Calculated properties

PBEsol gives ErNbRu2 [Fm-3m] (remark: 4f moments left out) a net magnetic moment μ of 0.00 Bohr magnetons per atom.

r2SCAN+rVV10 gives TlCaCl3 [Cmcm] a net magnetic moment μ of 0.00 Bohr magnetons per atom.

r2SCAN predicts that tetragonal praseodymium cobalt boride PrCo₂B₂ [I4/mmm] (remark: 4f moments left out) has a net magnetic moment μ of 0.00 Bohr magnetons per atom. Measurements on it find a saturation moment per atom of 0.334 μB.

r2SCAN+rVV10 predicts that orthorhombic BeCN₂ [Cmc2₁] has a net magnetic moment μ of 0.00 Bohr magnetons per atom.

r2SCAN+rVV10 gives orthorhombic Ba-Th-Pt compound BaTh₄Pt₅ [Cmcm] a net magnetic moment μ of 0.00 Bohr magnetons per atom.

r2SCAN predicts that tetragonal holmium rhodium germanide HoRh₂Ge₂ [I4/mmm] (remark: 4f moments left out) has a net magnetic moment μ of 0.00 Bohr magnetons per atom.

PBE gives B2 CoAl [Pm-3m] a net magnetic moment μ of 0.00 Bohr magnetons per atom.

r2SCAN gives rhombohedral La-Pd compound La₃Pd₄ [R3̄] a net magnetic moment μ of 0.00 Bohr magnetons per atom.

r2SCAN predicts that ThAu2Hg [Pmmn] has a net magnetic moment μ of 0.00 Bohr magnetons per atom.

r2SCAN gives monoclinic cesium tantalum vanadium oxide CsTaV₂O₈ [P2₁/m] a net magnetic moment μ of 0.00 Bohr magnetons per atom.

r2SCAN+rVV10 predicts that tetragonal potassium barium bismuth oxide KBaBiO₄ [I4mm] has a net magnetic moment μ of 0.00 Bohr magnetons per atom.

r2SCAN+rVV10 gives orthorhombic cerium rhenium nitride Ce₂ReN₃ [Immm] a net magnetic moment μ of 0.00 Bohr magnetons per atom.